Simulation summary

Compound & System & Functional & Remark & Segregation energy at the most stable site, relative to the most stable site in bulk Al (negative = bound) [eV] \\
\hline
Cu at the Σ = 19 (331)[1-10] symmetric tilt boundary in face-centered cubic Al & number of solute atoms per unit GB area = 1.15 nm⁻² & r2SCAN & this method missed its lab check & -0.35 \\